Relaxed structures from a DFT study of interstitial Zn near the interface of amorphous HfO2 on amorphous InGaZn4O7

They can include metastable forms and reference structures, such as a clean host or a free molecule. Learned potentials proposed many of the starting structures, and made any amorphous part.

A periodic cell (Ga11Hf40In11O157Zn45, charge +2), relaxed in HSE06:
264
Lattice="11 0 0 0 11 0 0 0 26.5684" pbc="T T T"
O 4.42 8.619 0.07
O 2.951 6.489 0.62
O 10.963 7.114 0.571
In 1.488 2.524 0.836
O 6.825 8.961 0.858
O 9.735 9.499 0.9
Zn 0.179 10.797 1.035
Zn 7.329 7.087 1.063
Zn 2.821 8.413 1.244
O 6.176 5.531 1.324
Zn 5.887 1.798 1.414
O 1.311 4.484 1.457
In 8.003 10.527 1.515
O 5.146 10.985 1.487
O 1.843 9.966 1.587
Zn 4.399 5.999 1.868
O 10.873 1.588 2.017
Zn 3.319 0.081 2.177
Zn 10.2 7.957 2.169
O 7.794 1.417 2.29
Zn 5.569 9.214 2.378
O 2.612 1.891 2.506
O 8.862 4.076 2.605
Ga 9.294 2.321 2.727
O 5.396 3.204 2.657
Zn 6.885 4.361 2.708
O 4.295 7.859 2.712
O 8.471 7.19 2.823
Zn 1.538 5.183 3.185
O 7.056 9.939 3.537
O 3.485 5.49 3.621
Zn 0.966 1.897 3.721
O 0.146 6.452 3.717
In 3.736 3.185 3.787
In 9.123 5.578 3.995
O 10.253 9.137 3.959
O 3.968 10.562 4.031
Ga 3.738 7.219 4.32
Zn 8.217 8.591 4.285
Zn 5.786 0.177 4.398
O 9.941 1.918 4.489
O 1.738 3.583 4.485
O 7.135 4.892 4.65
O 2.202 8.313 4.668
Zn 10.139 10.951 4.738
Ga 0.4 7.917 4.812
O 1.243 0.355 5.105
O 5.023 2.021 5.087
Ga 2.68 10.076 5.164
Zn 6.362 3.333 5.482
O 4.894 7.422 5.756
Zn 0.934 4.7 5.926
O 9.903 5.044 5.879
O 7.797 7.562 5.925
Zn 9.52 3.082 6.09
Zn 6.38 6.045 6.085
O 8.981 10.551 6.209
O 6.128 10.784 6.369
O 10.846 7.893 6.558
Ga 1.198 1.378 6.682
O 2.129 6.039 6.712
Zn 6.404 8.835 6.657
Zn 4.677 1.167 6.8
O 7.75 2.482 6.774
O 0.382 2.998 6.942
O 5.3 4.488 6.885
O 3.131 9.624 6.905
Ga 7.713 0.595 6.999
Zn 3.547 7.754 7.131
In 9.217 6.647 7.324
O 2.853 1.214 7.449
Zn 10.151 9.601 7.453
Zn 3.607 5.057 7.576
O 0.288 0.207 7.789
O 7.563 5.515 8.022
Zn 1.126 7.183 8.038
O 5.255 1.982 8.503
In 6.547 3.644 8.466
O 6.36 8.333 8.51
Ga 2.521 10.397 8.527
Zn 0.619 3.929 8.739
O 10.768 5.75 8.689
O 7.678 0.265 8.787
O 3.733 6.859 8.829
O 9.371 8.394 8.801
O 1.401 8.913 8.932
O 2.579 4.125 9.028
Zn 3.316 2.293 9.221
Ga 0.222 0.956 9.486
Zn 5.716 0.475 9.625
O 4.118 10.235 9.638
In 6.703 6.478 9.677
O 10.678 2.634 9.809
Zn 4.629 8.377 9.811
O 2.007 0.722 9.87
In 7.731 9.355 9.912
O 5.37 4.876 10.079
O 7.365 3.133 10.427
O 10.055 10.929 10.399
Zn 8.228 1.363 10.47
In 3.371 5.518 10.513
Ga 10.271 5.978 10.472
In 10.927 9.013 10.45
O 8.444 6.124 10.865
O 6.243 8.037 11.004
O 4.048 2.105 11.052
O 0.545 7.132 11.057
O 6.894 10.998 11.126
Zn 5.578 3.31 11.415
In 3.31 0.008 11.575
Zn 8.443 4.282 11.646
O 3.76 7.297 11.626
O 9.007 8.889 11.566
O 10.463 4.585 11.678
Zn 10.746 2.652 11.793
O 1.534 9.856 11.958
O 2.413 4.707 12.182
Zn 2.053 8.004 12.157
O 9.072 1.636 12.323
Zn 9.415 10.68 12.31
Zn 2.747 2.703 12.432
Zn 8.277 7.403 12.577
O 4.723 9.8 12.623
Ga 5.17 8.004 12.673
O 1.018 1.872 12.971
Zn 6.386 10.811 12.989
Zn 0.56 5.48 13.085
O 5.142 3.996 13.209
O 3.709 0.972 13.467
O 6.534 6.991 13.451
O 8.192 4.113 13.559
Zn 1.038 10.879 13.737
O 6.55 1.632 13.821
Zn 3.486 4.977 13.83
O 1.442 7.141 13.75
Ga 8.277 2.294 13.916
O 9.571 6.657 13.876
O 10.208 9.98 13.912
Zn 6.499 5.065 14.005
Zn 10.754 8.121 14.338
O 7.188 9.567 14.28
O 2.929 3.16 14.458
O 10.927 4.28 14.621
O 4.506 8.14 14.636
Zn 4.062 10.278 14.617
Hf 4.806 2.22 14.718
O 2.198 9.722 14.905
Hf 1.09 2.68 15.012
O 9.336 1.533 15.206
Hf 9.284 5.261 15.362
Hf 2.57 7.711 15.432
Hf 8.748 10.303 15.408
O 3.062 5.751 15.526
Hf 6.526 7.824 15.546
O 0.973 0.837 15.6
O 7.28 5.881 15.635
O 4.761 0.668 16.026
O 5.076 3.77 16.06
O 0.642 7.913 16.144
O 8.476 8.325 16.127
O 8.195 3.745 16.223
O 7.533 0.463 16.539
O 10.258 9.97 16.644
O 1.785 3.304 16.823
Hf 1.319 10.27 16.887
O 5.397 6.579 17.012
O 5.85 9.105 16.977
O 9.825 6.008 17.145
Hf 8.731 2.062 17.242
Hf 3.355 4.604 17.196
O 2.909 8.756 17.188
Hf 6.595 4.705 17.385
Hf 10.122 8.013 17.49
Hf 5.851 0.062 17.672
O 1.949 0.696 18.083
O 10.233 3.49 18.071
Hf 4.482 7.918 18.189
O 10.161 1.012 18.295
O 7.244 2.868 18.336
O 2.989 6.226 18.357
Hf 0.896 2.289 18.521
O 4.891 4.258 18.518
O 0.36 9.368 18.648
O 7.681 5.811 18.753
O 8.761 8.654 18.921
O 7.507 0.292 18.996
O 4.753 9.864 18.972
O 5.094 1.474 19.21
O 2.331 3.797 19.194
Hf 9.553 5.082 19.196
O 0.299 6.841 19.333
Hf 9.36 10.594 19.57
O 5.631 7.401 19.832
Hf 4.188 3.21 20.1
Hf 1.847 5.67 20.095
Hf 7.206 1.972 20.318
Hf 7.663 7.65 20.272
O 8.647 3.618 20.389
Hf 1.075 8.758 20.388
O 0.627 1.987 20.523
O 2.402 10.296 20.58
Hf 4.36 10.955 20.559
O 10.944 4.657 20.738
O 2.745 7.55 20.655
O 8.982 1.106 20.846
O 8.991 6.381 20.926
O 10.875 10.324 21.05
O 5.898 3.399 21.111
O 3.334 1.651 21.179
O 3.558 4.96 21.203
O 8.349 9.499 21.287
O 6.165 0.501 21.426
Hf 10.007 2.718 21.575
Hf 4.697 7.366 21.669
Hf 1.583 0.711 21.835
O 4.737 9.42 21.878
O 6.729 7.942 22.14
O 10.954 7.962 22.078
O 1.4 5.92 22.325
Hf 10.223 5.87 22.451
O 7.852 2.516 22.667
O 5.727 5.873 22.674
Hf 6.63 9.997 22.669
Hf 9.899 9.852 22.849
O 1.715 3.222 22.947
O 10.842 1.129 22.953
Hf 6.536 4.056 22.961
O 1.605 9.71 23.004
Hf 2.935 4.64 23.136
O 10.297 3.924 23.205
O 8.275 5.472 23.423
O 3.568 7.313 23.361
Hf 1.536 7.692 23.464
O 4.616 3.471 23.631
O 8.286 10.861 23.555
O 2.38 0.983 23.77
O 8.847 8.251 23.792
Hf 7.127 7.06 24.085
O 5.72 0.606 24.247
Hf 0.525 2.463 24.487
O 10.974 6.707 24.505
O 6.078 8.886 24.467
Hf 7.764 1.498 24.615
O 2.466 5.684 24.839
O 10.776 9.67 24.753
Hf 4.058 1.878 24.852
Zn 9.13 4.131 24.892
O 7.171 3.559 24.953
Hf 1.834 10.433 24.969
O 9.539 2.093 25.112
O 5.62 6.122 25.276
O 2.141 8.416 25.293
Hf 3.93 7.156 25.42
O 2.385 2.915 25.574
Hf 9.861 8.082 25.635
O 10.981 4.102 25.744
O 3.655 0.017 25.752
O 8.217 6.961 25.907
Hf 5.568 10.197 25.996
O 0.834 0.88 26.053
Zn 5.909 4.389 26.233
O 7.277 0.397 26.297
O 5.072 2.623 26.402
Hf 1.085 5.642 26.368

A periodic cell (Ga11Hf40In11O157Zn45, charge +2), relaxed in HSE06:
264
Lattice="11 0 0 0 11 0 0 0 26.5684" pbc="T T T"
O 4.419 8.63 0.038
O 2.953 6.504 0.584
O 10.97 7.137 0.571
In 1.507 2.544 0.822
O 6.82 9.002 0.843
O 9.735 9.524 0.908
Zn 0.173 10.826 1.039
Zn 7.341 7.121 1.081
Zn 2.81 8.433 1.195
O 6.18 5.553 1.316
Zn 5.902 1.812 1.382
O 1.345 4.505 1.432
O 5.149 0.004 1.499
In 8.009 10.558 1.522
O 1.838 9.98 1.577
Zn 4.395 6.013 1.835
O 10.88 1.629 2.013
Zn 3.319 0.082 2.169
Zn 10.183 7.954 2.186
O 7.817 1.454 2.299
Zn 5.586 9.233 2.384
O 2.619 1.893 2.486
O 5.402 3.217 2.616
O 8.878 4.13 2.724
Zn 6.904 4.366 2.692
O 4.298 7.88 2.679
Ga 9.31 2.372 2.755
O 8.441 7.254 2.788
Zn 1.472 5.199 3.174
O 7.056 9.979 3.544
O 3.46 5.514 3.587
Zn 0.984 1.881 3.716
In 3.729 3.24 3.724
O 0.113 6.468 3.743
O 10.285 9.145 3.963
O 3.987 10.534 4.022
In 8.991 5.709 4.13
Zn 5.776 0.25 4.346
Ga 3.761 7.227 4.277
O 1.734 3.588 4.445
Zn 8.2 8.658 4.355
O 9.975 1.881 4.503
O 7.023 4.883 4.634
O 2.232 8.288 4.749
Zn 10.135 10.935 4.726
Ga 0.403 7.92 4.83
O 4.968 2.068 5.05
O 1.281 0.308 5.114
Ga 2.732 10.06 5.193
Zn 6.337 3.338 5.481
O 8.087 7.226 5.676
O 4.893 7.428 5.753
Zn 0.919 4.665 5.893
O 9.929 4.966 5.899
Zn 9.526 3.043 6.086
Zn 6.418 6.091 6.097
O 8.904 10.462 6.138
O 6.04 10.887 6.345
O 10.906 7.887 6.595
Ga 1.169 1.329 6.68
O 2.113 5.976 6.745
Zn 4.643 1.289 6.781
O 7.737 2.444 6.758
Zn 5.641 9.061 6.805
O 0.424 2.972 6.943
O 5.301 4.491 6.91
O 3.365 9.541 6.911
Ga 7.691 0.546 6.965
Zn 3.349 7.57 7.032
In 9.269 6.587 7.309
O 2.831 1.086 7.437
Zn 10.109 9.573 7.413
Zn 3.601 4.977 7.606
O 0.135 0.246 7.75
O 7.57 5.505 8.017
Zn 1.105 7.157 8.136
O 6.3 8.316 8.429
O 5.214 1.999 8.519
In 6.557 3.63 8.456
Ga 2.615 10.374 8.519
Zn 0.613 3.897 8.729
O 10.77 5.717 8.699
O 7.649 0.237 8.758
O 3.633 6.845 8.834
O 9.356 8.376 8.789
O 1.407 8.972 8.871
O 2.571 4.078 9.048
Zn 3.292 2.26 9.26
Ga 0.217 0.943 9.459
Zn 5.728 0.5 9.641
In 6.71 6.466 9.651
O 4.153 10.221 9.653
O 2.006 0.708 9.847
O 10.672 2.618 9.816
Zn 4.598 8.329 9.786
In 7.715 9.342 9.873
O 5.369 4.875 10.08
O 7.369 3.107 10.41
In 10.925 9.035 10.417
O 10.045 10.941 10.401
Zn 8.261 1.341 10.46
In 3.365 5.504 10.517
Ga 10.278 5.972 10.481
O 8.449 6.107 10.854
O 0.587 7.145 10.951
O 6.251 8.033 10.951
O 4.059 2.076 11.072
O 6.918 10.992 11.123
Zn 5.584 3.303 11.409
O 9.013 8.882 11.54
Zn 8.452 4.26 11.625
O 3.771 7.297 11.614
In 3.314 10.992 11.586
O 10.478 4.579 11.678
Zn 10.749 2.633 11.795
O 1.533 9.846 11.934
Zn 2.046 7.992 12.128
O 2.417 4.692 12.184
O 9.076 1.622 12.335
Zn 9.398 10.658 12.321
Zn 2.752 2.685 12.442
Zn 8.288 7.397 12.549
O 4.75 9.8 12.609
Ga 5.18 8.006 12.655
O 1.023 1.85 12.97
Zn 6.406 10.815 12.991
Zn 0.58 5.443 13.097
O 5.142 3.991 13.201
O 6.549 7.005 13.421
O 3.714 0.955 13.48
O 8.185 4.102 13.534
O 1.44 7.125 13.716
Zn 1.032 10.867 13.732
O 6.552 1.631 13.829
Zn 3.492 4.96 13.835
O 9.578 6.645 13.84
Ga 8.28 2.286 13.925
O 10.209 9.965 13.924
Zn 6.497 5.076 13.972
Zn 10.751 8.101 14.336
O 7.207 9.58 14.295
O 2.925 3.146 14.452
O 10.924 4.253 14.606
O 4.521 8.139 14.618
Zn 4.071 10.27 14.618
Hf 4.807 2.217 14.726
O 2.2 9.711 14.875
Hf 1.087 2.657 15.016
O 9.352 1.535 15.215
Hf 9.266 5.242 15.313
Hf 2.58 7.705 15.398
Hf 8.777 10.281 15.447
O 3.056 5.745 15.52
Hf 6.545 7.836 15.539
O 0.975 0.815 15.606
O 7.265 5.881 15.604
O 4.765 0.666 16.03
O 5.059 3.77 16.062
O 0.655 7.89 16.121
O 8.491 8.312 16.129
O 8.168 3.734 16.19
O 7.555 0.452 16.563
O 10.284 9.941 16.703
O 1.788 3.288 16.817
Hf 1.34 10.241 16.887
O 5.401 6.588 17.001
O 5.87 9.108 16.988
O 9.793 5.981 17.077
O 2.945 8.757 17.136
Hf 8.735 2.078 17.237
Hf 3.341 4.614 17.201
Hf 6.594 4.721 17.369
Hf 10.175 7.95 17.518
Hf 5.85 0.067 17.676
O 1.934 0.676 18.095
O 10.229 3.483 18.053
Hf 4.489 7.928 18.175
O 10.147 1.005 18.308
O 7.246 2.884 18.328
O 2.978 6.247 18.363
Hf 0.886 2.279 18.516
O 4.89 4.291 18.509
O 0.51 9.236 18.644
O 7.69 5.837 18.728
O 8.809 8.656 18.931
O 7.472 0.296 19.025
O 4.725 9.888 18.97
O 5.096 1.504 19.207
O 2.316 3.818 19.177
Hf 9.57 5.099 19.168
O 0.179 6.663 19.192
Hf 9.311 10.614 19.591
O 5.622 7.415 19.827
Hf 4.185 3.251 20.094
Hf 1.802 5.678 20.08
Hf 7.197 2.014 20.319
Hf 7.664 7.655 20.256
O 8.638 3.636 20.389
O 0.607 2.021 20.515
Hf 1.131 8.877 20.46
Hf 4.38 0.005 20.563
O 2.418 10.382 20.637
O 2.702 7.556 20.672
O 10.92 4.658 20.764
O 8.959 1.136 20.859
O 8.967 6.383 20.929
O 10.853 10.377 21.037
O 5.892 3.441 21.107
O 3.349 1.709 21.175
O 3.508 4.945 21.215
O 8.337 9.522 21.284
O 6.164 0.544 21.448
Hf 9.987 2.754 21.578
Hf 4.696 7.388 21.67
Hf 1.586 0.82 21.865
O 4.757 9.443 21.853
O 10.955 7.958 22.048
O 6.733 7.95 22.131
O 1.378 5.904 22.33
Hf 10.193 5.891 22.455
Hf 6.651 10.006 22.65
O 7.834 2.552 22.677
O 5.705 5.898 22.666
O 1.65 3.132 22.889
Hf 9.925 9.881 22.865
O 10.826 1.136 22.982
Hf 6.505 4.084 22.97
O 1.519 9.713 22.989
Hf 2.859 4.575 23.124
O 10.271 3.944 23.226
O 8.255 5.494 23.431
O 3.569 7.4 23.355
Hf 1.529 7.681 23.456
O 4.58 3.481 23.617
O 8.29 10.884 23.555
O 2.445 0.945 23.756
O 8.861 8.274 23.786
Hf 7.131 7.095 24.09
O 5.71 0.644 24.265
Hf 0.457 2.488 24.514
O 10.963 6.731 24.506
O 6.098 8.927 24.454
Hf 7.742 1.518 24.61
O 2.447 5.712 24.789
O 10.755 9.718 24.786
Hf 4.056 1.883 24.856
Zn 9.091 4.172 24.907
O 7.143 3.579 24.96
Hf 1.824 10.444 24.963
O 9.507 2.12 25.146
O 5.621 6.143 25.261
O 2.12 8.432 25.287
Hf 3.93 7.169 25.391
O 2.346 2.958 25.515
Hf 9.86 8.114 25.651
O 3.641 0.038 25.783
O 10.945 4.142 25.75
O 8.212 6.998 25.907
O 0.835 0.909 26.046
Hf 5.565 10.217 26.001
Zn 5.895 4.415 26.245
O 7.256 0.45 26.315
O 5.03 2.662 26.407
Hf 1.081 5.669 26.352

A periodic cell (Ga11Hf40In11O157Zn45, charge +1, net moment 1 μB), relaxed in HSE06:
264
Lattice="11 0 0 0 11 0 0 0 26.5684" pbc="T T T"
O 4.422 8.612 0.053
O 2.956 6.478 0.614
O 10.959 7.104 0.557
In 1.495 2.517 0.844
O 6.818 8.962 0.858
O 9.738 9.488 0.888
Zn 0.173 10.796 1.039
Zn 7.331 7.09 1.072
O 6.178 5.53 1.31
Zn 2.841 8.403 1.258
Zn 5.881 1.798 1.426
O 1.311 4.481 1.454
O 1.858 9.97 1.53
In 8.009 10.521 1.52
O 5.145 10.983 1.474
Zn 4.399 5.976 1.875
O 10.872 1.586 2.006
Zn 3.319 0.079 2.18
Zn 10.205 7.941 2.173
O 7.791 1.425 2.264
Zn 5.572 9.22 2.394
O 2.613 1.884 2.51
O 5.373 3.221 2.632
O 8.859 4.082 2.583
Ga 9.291 2.327 2.718
Zn 6.879 4.357 2.706
O 4.298 7.854 2.699
O 8.462 7.193 2.81
Zn 1.526 5.183 3.19
O 7.063 9.948 3.531
O 3.479 5.49 3.613
Zn 0.96 1.898 3.727
O 0.137 6.475 3.682
In 3.736 3.187 3.805
O 10.249 9.143 3.945
In 9.12 5.577 3.989
O 3.977 10.545 4.021
Ga 3.735 7.218 4.314
Zn 8.22 8.592 4.287
Zn 5.791 0.179 4.41
O 9.936 1.92 4.475
O 1.727 3.588 4.476
O 7.133 4.891 4.639
O 2.2 8.319 4.643
Zn 10.137 10.955 4.729
Ga 0.399 7.924 4.804
O 1.248 0.354 5.1
O 5.034 2.015 5.08
Ga 2.686 10.073 5.165
Zn 6.374 3.331 5.493
O 4.9 7.427 5.743
Zn 0.941 4.699 5.93
O 9.914 5.046 5.87
O 7.798 7.563 5.921
Zn 9.526 3.084 6.087
Zn 6.38 6.044 6.078
O 8.985 10.55 6.204
O 6.128 10.783 6.375
O 10.857 7.899 6.555
Ga 1.205 1.373 6.682
O 2.14 6.043 6.71
Zn 6.396 8.828 6.651
Zn 4.684 1.176 6.804
O 7.758 2.48 6.777
O 0.386 2.993 6.945
O 5.308 4.484 6.884
O 3.127 9.608 6.904
Ga 7.718 0.593 6.996
Zn 3.543 7.731 7.12
In 9.223 6.644 7.315
Zn 10.153 9.601 7.443
O 2.86 1.2 7.453
Zn 3.609 5.04 7.573
O 0.303 0.196 7.795
O 7.572 5.513 8.027
Zn 1.131 7.186 8.036
O 5.255 1.984 8.514
In 6.564 3.638 8.467
O 6.371 8.338 8.511
Ga 2.526 10.393 8.525
Zn 0.621 3.928 8.737
O 10.778 5.754 8.698
O 7.686 0.266 8.788
O 3.753 6.854 8.834
O 9.387 8.404 8.81
O 2.581 4.121 9.034
O 1.422 8.902 8.958
Zn 3.32 2.292 9.225
Ga 0.23 0.957 9.485
Zn 5.727 0.469 9.617
O 4.124 10.238 9.643
In 6.698 6.473 9.674
O 10.678 2.632 9.813
Zn 4.642 8.381 9.781
O 2.013 0.722 9.877
In 7.735 9.354 9.909
O 5.372 4.871 10.101
O 7.37 3.128 10.445
In 10.919 9.01 10.44
O 10.064 10.936 10.411
Zn 8.239 1.363 10.466
In 3.374 5.519 10.513
Ga 10.269 5.977 10.475
O 8.441 6.128 10.877
O 6.235 8.038 11.006
O 6.901 0.001 11.13
O 4.042 2.107 11.068
O 0.523 7.138 11.097
Zn 5.578 3.308 11.416
In 3.317 0.01 11.574
Zn 8.442 4.282 11.649
O 9.001 8.896 11.575
O 10.46 4.584 11.687
O 3.751 7.283 11.654
Zn 10.745 2.651 11.79
O 1.54 9.867 11.977
O 2.406 4.711 12.194
Zn 2.048 8.011 12.156
O 9.076 1.635 12.335
Zn 9.417 10.681 12.312
Zn 2.741 2.709 12.433
Zn 8.273 7.401 12.569
O 4.724 9.803 12.638
Ga 5.169 8.005 12.662
O 1.015 1.88 12.983
Zn 6.392 10.812 12.986
Zn 0.579 5.481 13.073
O 5.144 3.991 13.224
O 3.708 0.974 13.481
O 6.529 6.999 13.458
O 8.196 4.118 13.572
Zn 1.044 10.882 13.736
O 6.553 1.63 13.834
Zn 3.49 4.982 13.831
O 1.439 7.149 13.761
Ga 8.277 2.296 13.917
O 9.557 6.668 13.889
O 10.207 9.987 13.923
Zn 6.501 5.072 14.001
Zn 10.752 8.125 14.331
O 7.18 9.572 14.294
O 2.928 3.166 14.466
O 10.934 4.29 14.628
Zn 4.068 10.279 14.619
Hf 4.805 2.222 14.719
O 4.503 8.145 14.653
O 2.202 9.732 14.92
Hf 1.088 2.684 15.012
O 9.334 1.543 15.216
Hf 9.284 5.264 15.357
Hf 2.571 7.716 15.432
Hf 8.745 10.308 15.41
O 3.063 5.755 15.532
Hf 6.523 7.828 15.545
O 0.967 0.842 15.608
O 7.276 5.884 15.639
O 4.763 0.673 16.036
O 5.073 3.77 16.072
O 0.639 7.934 16.148
O 8.472 8.331 16.133
O 8.193 3.753 16.236
O 7.533 0.468 16.545
O 10.247 9.981 16.658
O 1.787 3.304 16.828
Hf 1.311 10.269 16.885
O 5.397 6.579 17.018
O 5.849 9.106 16.984
O 9.825 6.012 17.144
Hf 8.731 2.067 17.246
Hf 3.357 4.602 17.195
O 2.903 8.753 17.199
Hf 6.595 4.708 17.387
Hf 10.116 8.016 17.487
Hf 5.851 0.063 17.675
O 1.947 0.691 18.087
O 10.237 3.495 18.072
Hf 4.479 7.919 18.191
O 10.161 1.019 18.302
O 7.242 2.868 18.343
O 2.989 6.222 18.361
Hf 0.899 2.288 18.521
O 4.891 4.262 18.526
O 0.352 9.368 18.652
O 7.684 5.815 18.758
O 8.757 8.653 18.922
O 7.507 0.292 19.002
O 4.752 9.863 18.976
O 5.091 1.473 19.212
O 2.333 3.793 19.198
Hf 9.559 5.086 19.195
O 0.298 6.836 19.332
Hf 9.361 10.592 19.571
O 5.63 7.401 19.832
Hf 4.19 3.209 20.102
Hf 1.847 5.667 20.096
Hf 7.21 1.974 20.323
Hf 7.663 7.647 20.272
O 8.652 3.619 20.388
Hf 1.076 8.758 20.387
O 0.632 1.986 20.524
O 2.404 10.295 20.583
Hf 4.361 10.954 20.562
O 10.948 4.654 20.735
O 2.746 7.55 20.654
O 8.987 1.107 20.847
O 8.994 6.381 20.928
O 5.899 3.398 21.112
O 10.878 10.324 21.051
O 3.336 1.649 21.185
O 3.558 4.958 21.203
O 8.352 9.498 21.285
O 6.166 0.501 21.426
Hf 10.013 2.719 21.573
Hf 4.698 7.366 21.669
Hf 1.583 0.708 21.84
O 4.737 9.42 21.881
O 6.729 7.944 22.138
O 10.959 7.963 22.071
O 1.401 5.917 22.321
Hf 10.223 5.871 22.457
O 7.85 2.516 22.661
O 5.733 5.871 22.66
Hf 6.634 9.997 22.671
Hf 9.902 9.85 22.849
O 1.713 3.216 22.947
O 10.841 1.129 22.951
Hf 6.538 4.056 22.964
O 1.61 9.708 23.008
Hf 2.933 4.636 23.136
O 10.296 3.925 23.2
O 8.275 5.471 23.423
O 3.57 7.303 23.359
Hf 1.538 7.69 23.462
O 8.291 10.863 23.548
O 4.616 3.469 23.628
O 2.374 0.979 23.775
O 8.849 8.25 23.785
Hf 7.128 7.061 24.084
O 5.726 0.604 24.239
Hf 0.528 2.454 24.492
O 10.969 6.705 24.49
O 6.089 8.887 24.462
Hf 7.763 1.493 24.618
O 10.777 9.666 24.75
O 2.461 5.675 24.834
Hf 4.061 1.873 24.85
Zn 9.133 4.127 24.892
O 7.177 3.557 24.952
Hf 1.838 10.426 24.982
O 9.54 2.09 25.107
O 5.619 6.112 25.259
O 2.139 8.404 25.288
Hf 3.928 7.143 25.421
O 2.39 2.909 25.578
Hf 9.86 8.082 25.636
O 3.663 0.013 25.741
O 10.983 4.099 25.736
O 8.211 6.967 25.903
O 0.832 0.878 26.046
Hf 5.574 10.191 26
Zn 5.917 4.384 26.238
O 7.294 0.377 26.283
O 5.087 2.61 26.389
Hf 1.087 5.635 26.372
